crystal & space group & theory & remark & result \\
\hline
Mn$_3$Co$_4$Al & Im$\bar{3}$m & r2SCAN & - & maximum local moment m$_{max}$ 2.97 μ_B; net magnetization 1.54 T; abs((N_↑ − N_↓)/(N_↑ + N_↓)) at E$_F$ 88 %; E(lowest non-FM order) − E(FM) 64 meV per magnetic atom \\
Li2V3O5 & P41 & r²SCAN+U & - & maximum local moment m$_{max}$ 1.97 μ_B; net magnetization 0.00 T; E(lowest non-FM order) − E(FM) -179 meV per magnetic atom \\
Mg8VO9 & I4/mmm & r2SCAN & - & maximum local moment m$_{max}$ 2.11 μ_B; net magnetization 0.00 T; E(lowest non-FM order) − E(FM) -269 meV per magnetic atom \\
LiCuMn$_3$Se$_4$ & P$\bar{4}$2m & r2SCAN & - & maximum local moment m$_{max}$ 4.31 μ_B; net magnetization 0.00 T; E(lowest non-FM order) − E(FM) -117 meV per magnetic atom \\
Mn$_5$S$_8$ & P$\bar{4}$ & r²SCAN+rVV10 & - & maximum local moment m$_{max}$ 3.90 μ_B; net magnetization 0.53 T; abs((N_↑ − N_↓)/(N_↑ + N_↓)) at E$_F$ 86 %; E(lowest non-FM order) − E(FM) -61 meV per magnetic atom \\
Ru$_2$VO$_5$ & P2$_1$/c & r²SCAN+U & the magnetic order is undecided & maximum local moment m$_{max}$ 1.30 μ_B; net magnetization 0.13 T; abs((N_↑ − N_↓)/(N_↑ + N_↓)) at E$_F$ 56 % \\
CuMg$_4$O$_5$ & I4/mmm & r2SCAN & the magnetic order is undecided & maximum local moment m$_{max}$ 0.65 μ_B; net magnetization 0.13 T; abs((N_↑ − N_↓)/(N_↑ + N_↓)) at E$_F$ 100 %; E(lowest non-FM order) − E(FM) 0.0 meV per magnetic atom \\
Cr2V3N3 & I4/mmm & r2SCAN & the magnetic order is undecided & maximum local moment m$_{max}$ 1.71 μ_B; net magnetization 0.00 T; abs((N_↑ − N_↓)/(N_↑ + N_↓)) at E$_F$ 0.00 % \\
Sr9Ni2Pd19 & R-3m & r2SCAN & the magnetic order is undecided & maximum local moment m$_{max}$ 0.81 μ_B; net magnetization 0.04 T; abs((N_↑ − N_↓)/(N_↑ + N_↓)) at E$_F$ 30 %; E(lowest non-FM order) − E(FM) 1 meV per magnetic atom \\
MnPoO$_3$ & Pnma & r²SCAN+U & - & maximum local moment m$_{max}$ 4.23 μ_B; net magnetization 0.00 T; E(lowest non-FM order) − E(FM) -27 meV per magnetic atom \\
CrBF$_6$ & P$\bar{1}$ & r²SCAN+U & - & maximum local moment m$_{max}$ 2.39 μ_B; net magnetization 0.00 T; E(lowest non-FM order) − E(FM) -10 meV per magnetic atom \\
Mg$_3$NiSb & P2 & r²SCAN+rVV10 & the magnetic order is undecided & maximum local moment m$_{max}$ 0.41 μ_B; net magnetization 0.02 T; abs((N_↑ − N_↓)/(N_↑ + N_↓)) at E$_F$ 17 %; E(lowest non-FM order) − E(FM) 0.0 meV per magnetic atom \\